Calculated properties

Q: What does PBEsol give for a La4Cu3In5(0001) slab (P-6m2, #187)?
A: The surface formation energy is 1.1 J/m2.

Q: What does r2SCAN give for TiTaCr (C2, #5)?
A: The mean atomic volume is 16 Å^3/atom.

Q: What does r2SCAN+rVV10 give for LaBiRuO5 (P-1, #2) (spin polarization neglected)?
A: The E_f is -2.1 eV atom⁻¹.

Q: What does r2SCAN give for the (001) surface of K2Mo2O7 (dipotassium dimolybdate) (C2/c, #15) (remark: perhaps lowered by a distortion)?
A: The surface formation energy is 0.2 J/m2.

Q: What does PBEsol+DMFT at 600 K with a fixed double counting, paramagnetic give for Nb2Mn3Si (P6_3/mmc, #194) (double counting: fixed, bands: pbesol, kelvin: 600)?
A: The calculated paramagnetic-phase band gap from dynamical mean-field theory is 0.0 eV, the mass enhancement m*/m from DFT+DMFT is 2.32, the DMFT Sommerfeld coefficient Cel/T per formula unit is 68.8 mJ/(mol K²), the maximum single-axis long-lived local moment of the paramagnetic phase from DMFT is 1.14 Bohr magnetons and the maximum instantaneous local moment along a single axis (DMFT) is 2.28 Bohr magnetons.

Task: estimate the r2SCAN result for GaZr2MoN5 (I-4m2, #119) (remark: the magnetic order is undecided).
Answer: net magnetic moment μ 0.1 μB per atom

Task: estimate the r2SCAN result for GaAlO3 (Pna2_1, #33).
Answer: net magnetic moment μ 0.0 μB per atom

Q: What does r2SCAN+rVV10 give for a LiYZn2S4(01-12) slab (P-3m1, #164)?
A: The surface formation energy is 0.6 J/m2.